First-principles data

[r2SCAN+U] YFeGe2O7 (#14): mass per unit volume = 5.00 g/cm^3, energy above the lowest-energy combination of other phases = 31 meV atom⁻¹
[r2SCAN meta-GGA] Ru2B (P-6m2): mass per unit volume = 10.47 g/cm^3, energy above the lowest-energy combination of other phases = 64 meV atom⁻¹, E_coh = 6.43 eV atom⁻¹, Fermi-level density of states = 0.71 per eV per atom
[r2SCAN meta-GGA] Tl3TaO4 (#173): mass per unit volume = 7.21 g/cm^3, energy above the lowest-energy combination of other phases = 50 meV atom⁻¹, E_coh = 4.96 eV atom⁻¹
[revTPSS] Pd3Au3Zn2Ga2Al2 (P-3m1): mass per unit volume = 11.50 g/cm^3, Fermi-level density of states = 0.25 per eV per atom
[r2SCAN+rVV10] HgGe10 (#191): mass per unit volume = 5.96 g/cm^3, energy above the lowest-energy combination of other phases = 55 meV atom⁻¹, E_coh = 3.70 eV atom⁻¹
[r2SCAN meta-GGA] Si4O7S2 (#1): mass per unit volume = 2.23 g/cm^3, E_coh = 5.89 eV atom⁻¹
[r2SCAN+rVV10] Zr4Sb3 (I-43d): mass per unit volume = 7.60 g/cm^3, energy above the lowest-energy combination of other phases = 44 meV atom⁻¹, E_coh = 5.43 eV atom⁻¹, Fermi-level density of states = 0.71 per eV per atom
[r2SCAN+rVV10] K4Na14Ba9O18 (#12): mass per unit volume = 4.19 g/cm^3, energy above the lowest-energy combination of other phases = 24 meV atom⁻¹, E_coh = 3.94 eV atom⁻¹
[r2SCAN+D4] Li14Pt3Au2B10C10 (R-3m), no spin: mass per unit volume = 6.00 g/cm^3, Fermi-level density of states = 0.123 per eV per atom
[r2SCAN meta-GGA] In2SiB6O12 (R-3): mass per unit volume = 3.60 g/cm^3, energy above the lowest-energy combination of other phases = 88 meV atom⁻¹, E_coh = 6.16 eV atom⁻¹
[r2SCAN meta-GGA] sodium lanthanum sulfide (NaLaS2) (#166): mass per unit volume = 3.67 g/cm^3, E_coh = 4.86 eV atom⁻¹
[r2SCAN meta-GGA] CuCd15Ge15BiAs32 (P-4): mass per unit volume = 5.58 g/cm^3, energy above the lowest-energy combination of other phases = 17 meV atom⁻¹, E_coh = 2.82 eV atom⁻¹, Fermi-level density of states = 0.00 per eV per atom
[r2SCAN meta-GGA] Ni8HgCdZn5Al2 (#107): mass per unit volume = 9.04 g/cm^3, energy above the lowest-energy combination of other phases = 37 meV atom⁻¹, E_coh = 3.42 eV atom⁻¹, Fermi-level density of states = 0.42 per eV per atom
[r2SCAN+U] La12Ni8O27 (#8): mass per unit volume = 6.93 g/cm^3, energy above the lowest-energy combination of other phases = 25 meV atom⁻¹
[r2SCAN meta-GGA] SnGe3O8 (#113): mass per unit volume = 6.44 g/cm^3, energy above the lowest-energy combination of other phases = 33 meV atom⁻¹, E_coh = 4.93 eV atom⁻¹
[r2SCAN+rVV10] Ge31MoTe8Se24 (#8): mass per unit volume = 5.64 g/cm^3, energy above the lowest-energy combination of other phases = 104 meV atom⁻¹, E_coh = 3.50 eV atom⁻¹, Fermi-level density of states = 0.08 per eV per atom
[r2SCAN meta-GGA] Mo2AlGe2 (#127): mass per unit volume = 7.95 g/cm^3, energy above the lowest-energy combination of other phases = 307 meV atom⁻¹, E_coh = 4.43 eV atom⁻¹, Fermi-level density of states = 0.53 per eV per atom
[r2SCAN meta-GGA] Hf4ZrC4 (#87): mass per unit volume = 11.21 g/cm^3, energy above the lowest-energy combination of other phases = 28 meV atom⁻¹, E_coh = 7.83 eV atom⁻¹, Fermi-level density of states = 0.21 per eV per atom
[r2SCAN meta-GGA] Sc3Ti3N5 (#14): mass per unit volume = 4.63 g/cm^3, energy above the lowest-energy combination of other phases = 31 meV atom⁻¹, E_coh = 6.47 eV atom⁻¹, Fermi-level density of states = 0.31 per eV per atom
[r2SCAN+rVV10] tetraarsenic hexoxide (As4O6) (#217): mass per unit volume = 3.45 g/cm^3, energy above the lowest-energy combination of other phases = 86 meV atom⁻¹, E_coh = 4.15 eV atom⁻¹ [lab value: As4O6 (cubic, Fd-3m): density 3.874 g/cm³; As4O6 (phase not stated): cohesive energy 4.16 eV per atom (heats of formation)]
[r2SCAN meta-GGA] Ba3LaBC25F5 (P1): mass per unit volume = 3.86 g/cm^3, energy above the lowest-energy combination of other phases = 33 meV atom⁻¹, E_coh = 6.96 eV atom⁻¹, Fermi-level density of states = 0.18 per eV per atom
[r2SCAN meta-GGA] Na2Li2Sr2CaSi2N6 (#8): mass per unit volume = 3.38 g/cm^3, energy above the lowest-energy combination of other phases = 82 meV atom⁻¹, E_coh = 4.19 eV atom⁻¹
[r2SCAN meta-GGA] Hf3Pd5In (#129): mass per unit volume = 12.41 g/cm^3, energy above the lowest-energy combination of other phases = 51 meV atom⁻¹, E_coh = 5.39 eV atom⁻¹, Fermi-level density of states = 0.64 per eV per atom
[r2SCAN+rVV10] HfSn2S6 (#162): mass per unit volume = 4.84 g/cm^3, energy above the lowest-energy combination of other phases = 68 meV atom⁻¹, E_coh = 4.45 eV atom⁻¹
[DFT (PBEsol)] Cs2RuRh3Sb4 (#21): mass per unit volume = 7.13 g/cm^3, energy above the lowest-energy combination of other phases = 23 meV atom⁻¹, Fermi-level density of states = 0.25 per eV per atom
[r2SCAN meta-GGA] La2Os (#62), spin-unpolarized: mass per unit volume = 8.43 g/cm^3, E_coh = 5.41 eV atom⁻¹, Fermi-level density of states = 0.818 per eV per atom
[r2SCAN meta-GGA] BaSrSc6Ti2Os6Sb2 (#99): mass per unit volume = 8.60 g/cm^3, energy above the lowest-energy combination of other phases = 6 meV atom⁻¹, E_coh = 5.79 eV atom⁻¹, Fermi-level density of states = 0.48 per eV per atom
[r2SCAN meta-GGA] PrNi4Ru (Cmmm): mass per unit volume = 8.94 g/cm^3, energy above the lowest-energy combination of other phases = 41 meV atom⁻¹, Fermi-level density of states = 0.74 per eV per atom
[r2SCAN+rVV10] Sr2CaMoO6 (#14): mass per unit volume = 4.95 g/cm^3, energy above the lowest-energy combination of other phases = -27 meV atom⁻¹, E_coh = 5.90 eV atom⁻¹
[r2SCAN meta-GGA] Ta3C2S2 (#156): mass per unit volume = 10.12 g/cm^3, E_coh = 7.33 eV atom⁻¹, Fermi-level density of states = 0.523 per eV per atom
[r2SCAN meta-GGA] WPt2 (#63): mass per unit volume = 20.91 g/cm^3, energy above the lowest-energy combination of other phases = 16 meV atom⁻¹, E_coh = 6.78 eV atom⁻¹, Fermi-level density of states = 0.50 per eV per atom
[r2SCAN+rVV10] Nb3O4(PO4)2F (P21/c): mass per unit volume = 3.56 g/cm^3, energy above the lowest-energy combination of other phases = 32 meV atom⁻¹, E_coh = 6.25 eV atom⁻¹